{"formula": "platinum zirconium oxide (Pt2ZrO6)", "sg": "P-31m, No. 162", "xc": "HSE06", "clamped-ion dielectric permittivity ε(∞)": 6.20, "optical index n": 2.49, "refractive index anisotropy (Δn)": 0.288, "normal-incidence reflectance below the band gap": 0.182, "electronic dipole polarizability [Å³ per formula unit]": 15.7}
{"formula": "barium platinum titanium oxide (Ba4PtTi2O10)", "sg": "Cmce, No. 64", "xc": "r2SCAN", "clamped-ion dielectric permittivity ε(∞)": 4.60, "lattice contribution to the static dielectric constant": 20.5, "optical index n": 2.14, "refractive index anisotropy (Δn)": 0.084, "normal-incidence reflectance below the band gap": 0.132, "electronic dipole polarizability [Å³ per formula unit]": 33.1}